Calculated properties

Q: What does r²SCAN give for a Zn_In-H_i pair in bixbyite In2O3 [Ia-3] (In site in a shell of 6 O, mean radius 2.19 Å, charge states +1 and 0 with net moments of 1 μB and 0 μB respectively, the +1 state being metastable) (remark: the host itself traps this carrier about as well; this method missed its lab check)?
A: The (0/+1) charge transition level above the VBM is 0.08 eV and the donor ionization energy (0/+1) is 1.59 eV.

Task: estimate the RPBE at r²SCAN's lattice result for B on Si's site next to Mg on Si's site in 4H-SiC [P63mc] (4H polytype, charge 0, C1 symmetry, local vibrational mode: the 3rd highest of 3, mostly of atoms other than the defect's B, in a phonon gap) (remark: its lab check passed, but had no case like this; the ground state's spin is unsure).
Answer: mode frequency (harmonic) 660 cm-1

Q: What does r²SCAN on HSE06 geometries give for Ti on Al's site next to Zr on Al's site in wurtzite AlN [P63mc] (charge -1, spin 1/2, about Cs symmetry, nucleus: Zr with 5 N at 2.09 to 2.59 Å, part of the defect and with the most spin) (remark: hardly checked against measurements for such a metal; the ground state is unsure; the orbital term is left out, and may be large; the isotropic part lacks core polarization; in a test radical the isotropic part was over 25% off the all-electron value)?
A: The Zr-91 spin-dipolar hyperfine constant A_dip (A∥ = A_iso + 2A_dip) is 6.15 MHz.

Q: What does DD-r²SCAN give for Fe on Hf's site in HfSiO4 [I41/amd] (in its lowest form at each charge) (remark: the spin is unsure; not checked against measurements)?
A: The acceptor ionization energy (−1/0) is 1.36 eV, the ∂(ε(0/-1) − E_VBM)/∂P is -4 meV/GPa and the pressure coefficient of the (0/-1) transition level relative to the conduction band, as depth below the CBM is 29 meV/GPa.

Q: What does PBE0-D3(BJ)//ωB97X-D3(BJ) give for the protolysis of CpRh(CO)2 by CH3SH in the gas phase, giving Rh(CH3S)(CO)2 and cyclopentadiene (remark: the same calculation in ωB97M-V missed its lab check on activation energies; the saddle lies below the separated products; part of the path wasn't followed, so the barrier may be higher)?
A: The Δ‡H at 298 K (singlet PES, referenced to separated reactants) is 48.0 kJ/mol.

Q: What does r²SCAN give for rhenium diffusion by exchange with a vacancy in Mo3Si [Pm-3n] (on the Mo sublattice, in a pair with one Mo vacancy) (remark: not checked against measurements; activation energies built on it missed their lab check)?
A: The 3D migration barrier is 3.14 eV and the peak energy of the highest impurity–vacancy exchange step, measured from the most strongly bound impurity–vacancy pair is 3.14 eV.

Q: What does r²SCAN with semicore states give for the 96 O atoms in amorphous ternary oxide containing gallium and zinc in a mole ratio of 2 to 1 (pristine structure from quench run 5) (remark: such values missed their lab check; a learned potential made the glass)?
A: The mean absolute C_Q(¹⁷O) (all sites) is 4.63 MHz, the average magnitude of C_Q(¹⁷O) for the 76 O atoms bonded to 3 metals is 5.07 MHz and the average magnitude of C_Q(¹⁷O) for the 20 O atoms bonded to 4 metals is 2.95 MHz.

Q: What does PBEsol on r²SCAN geometries give for boron interstitial in amorphous Ru50Zr50 (largest interstitial voids as initial sites, relaxed, arithmetic mean over sites) (remark: the same calculation in r2SCAN missed its lab check; a learned potential made the glass; single hops understate the barrier to diffusion)?
A: The smallest single-jump activation barrier is 0.75 eV.

Q: What does RPBE on r²SCAN geometries give for interstitial Mg in V2N [P-31m] (remark: not checked against measurements; it pushes an atom of V off its site)?
A: The solution energy of Mg relative to bulk Mg is 6.58 eV.

Q: What does RPBE on r²SCAN+rVV10 geometries give for a shorted capacitor of wurtzite Al0.67Sc0.33N (0001) on Pt(111) and under Nb-ended NbN(111) (8 cation planes thick, ordered alloy with zigzag chains of the rarer cation, fcc Pt and rock-salt NbN strained to fit the film, abrupt single-domain model, polarized away from the top interface) (remark: not checked against measurements; the top electrode is strained by up to 5.0%)?
A: The electric field across the film thickness (negative when opposing the polarisation) is 5.2 MV/cm.

Q: What does G0W0@ωB97X-D3(BJ)//ωB97X-D3(BJ) give for gaseous c-C4H7F (name: fluorocyclobutane)?
A: The EB of occupied level 7 (numbered from the HOMO, degenerate levels grouped) is 15.8 eV, the EB of occupied level 8 (numbered from the HOMO, degenerate levels grouped) is 17.2 eV, the EB of occupied level 9 (numbered from the HOMO, degenerate levels grouped) is 17.7 eV and the EB of occupied level 10 (numbered from the HOMO, degenerate levels grouped) is 19.3 eV.

Q: What does r²SCAN+rVV10 give for flat-held layered hexagonal ZnO containing Se substituents on 4.17% of anion sites (supercell of Zn48O46Se2, σij = 0 for all components) (remark: not checked against measurements)?
A: The total energy difference with respect to the wurtzite phase is 145.0 meV per formula unit.

Q: What does HSE06 on r²SCAN geometries give for a Zn atom (neighbours O at 2.00, 2.01 and 2.04 Å; H at 1.69 Å; nearest metal Zn at 2.85 Å; 1.69 Å from the defect) at an O vacancy holding one H (charge 0; as H on metal; the missing O was bonded to 1 Ga and 3 Zn; nearest metals Zn at 1.6 Å, Ga at 1.8 Å, Zn at 2.2 Å, Zn at 2.7 Å and Zn at 3.5 Å) in amorphous In-Ga-Zn-O (In:Ga:Zn = 1:3:6) (remark: a learned potential made the glass; this form is never the stable one in HSE06)?
A: The spin-up minus spin-down s-electron count in the atomic PAW sphere is 0.003 electrons, the p-electron spin moment of the atom within its PAW sphere is 0.005 electrons and the d-orbital spin population in the atom's PAW sphere is 0.007 electrons.

Q: What does r²SCAN-D4//ωB97X-D3(BJ) give for the gas-phase dissociative electron attachment e⁻ + GaMe2(hmds) → GaMe(hmds)⁻ + CH3 (hmds: bis(trimethylsilyl)amido) (remark: not checked against measurements)?
A: The thermochemical threshold Eth(0 K) is 1.49 eV.

Task: estimate the rev-vdW-DF2 result for cyclo[C(CH2CH3)CH2CH2CH2CH2]* → cyclo[C(CH2CH3)CH2CH2CH2CH]* + H* on the Al-terminated (100) surface of NiAl (remark: this method missed its lab check).
Answer: ETS − EIS, with the adsorbed reactant as initial state 0.99 eV

Task: estimate the ωB97M-V/SMD//B3LYP-D4 result for the aqueous HfF3-OHf(OH)3 + F⁻ reaction (Hf–O cleavage, HfO2 cluster model) (3 additional explicit waters, etchant concentration 1 mol/L, via initial coordination of the entering group to the metal) (remark: this method missed its lab check; the change with temperature is unreliable; the metal has fewer neighbors than in many solids, so may react far more easily than its film; the metal may hold too few waters; ωB97M-V's barriers on metals are below measured ones; forms with a further bridge, which can be much lower, were left out).
Answer: ΔG‡(80 °C, largest rise from reactants or any earlier minimum) 72.0 kJ/mol and log10 of the reaction rate per bond in 1/s from the Eyring equation at 80 °C with 1 M etchant 2.2

Q: What does DD-PBE0 on HSE06 geometries give for a Li_Ga-V_O pair in monoclinic Ga2O3 (charge +1, spin 1/2, on the Ga site with 4 O at a mean 1.84 Å and the O site with 3 Ga at a mean 1.91 Å, about C1 symmetry, nucleus: O with 3 Ga at 1.86 to 1.90 Å, 2.9 Å from the atom with the most spin)?
A: The ¹⁷O A_iso is -4.13 MHz, the ¹⁷O dipolar hyperfine coupling T (A∥ = a_iso + 2T) is -4.86 MHz, the ¹⁷O quadrupolar coupling constant CQ is 6.12 MHz and the spin density integrated over the atom's Voronoi cell is 0.024 electrons.

Task: estimate the r²SCAN result for P-doped CdTe (F-43m, 2.3×10²⁰ cm⁻³, 1.56% of Te sites substituted) (periodically repeated neutral impurity, at the pure host's r2SCAN+rVV10 lattice constants, SOC not included) (remark: not checked against measurements).
Answer: Fermi level position below the valence band maximum of the undoped host at the same hole concentration with a jellium background 0.081 eV

Task: estimate the G0W0@ωB97X-D3(BJ)//ωB97X-D3(BJ) result for gaseous AlMe2(iPr) (name: isopropyldimethylaluminium) (remark: not checked against measurements).
Answer: EB of occupied level 8 (numbered from the HOMO, degenerate levels grouped) 14.0 eV, EB of occupied level 9 (numbered from the HOMO, degenerate levels grouped) 15.0 eV, EB of occupied level 10 (numbered from the HOMO, degenerate levels grouped) 15.3 eV, EB of occupied level 11 (numbered from the HOMO, degenerate levels grouped) 18.8 eV, EB of occupied level 12 (numbered from the HOMO, degenerate levels grouped) 21.8 eV and EB of occupied level 13 (numbered from the HOMO, degenerate levels grouped) 22.1 eV

Task: estimate the PW6B95-D3(BJ)//ωB97X-D3(BJ) result for the gas-phase proton-transfer reaction WClF5 + HCl → WCl2F4 + HF (remark: the same calculation in ωB97M-V missed its lab check on transition metals' reaction enthalpies).
Answer: H(products) − H(reactants) at 298 K 28.7 kJ/mol

Q: What does RPBE//rev-vdW-DF2 give for the reaction Ni(dmap)2* → Ni(CH3N(CH3)CHCH(CH3)O)(dmap)* + H* on Ni/Si-terminated NiSi(111) (dmap: 1-dimethylamino-2-propoxide) (remark: the barrier may be far too high, as the path may not begin at the reactant's lowest pose)?
A: The ETS − EIS, with the adsorbed reactant as initial state is 2.57 eV and the transition-state energy referenced to the vapor-phase reactant is -0.16 eV.

Task: estimate the r²SCAN on r²SCAN+rVV10 geometries result for a surface O atom (bonded to Si, and to W of the adsorbate; 0.1 Å below the adsorbate-free surface's top heavy atom) beside the adsorbed product of the step O-H* + WF6 → O-WF5* + HF on dimerized (100) face of Si0.5Ge0.5, each dimer carrying OH on its silicon atom and H on its germanium atom, with the OH groups zigzagging from side to side along the row (θ = 0.82 nm⁻²) (remark: one random arrangement of the alloy; the product may have lower forms).
Answer: Bader atomic charge q(O) in the electronic ground state -1.27 e

Task: estimate the optB86b-vdW on r²SCAN geometries result for chromium diffusion by exchange with a vacancy in Al3Ru2 [I4/mmm] (on the Ru sublattice, in a pair with one Ru vacancy) (remark: the same calculation in r2SCAN missed its lab check; an upper bound).
Answer: activation energy for diffusion with a frozen-in vacancy concentration 2.97 eV

Task: estimate the r²SCAN+rVV10 result for Si(111):OH (1 ML OH on the top Si atoms) after substitution of 5.2 OH nm⁻² by F (1.15 nm^2 surface supercell) (remark: this method missed its lab check on level shifts).
Answer: valence band maximum of the slab's upper half relative to vacuum -5.73 eV and E_CBM − E_vac for the slab's top half -4.59 eV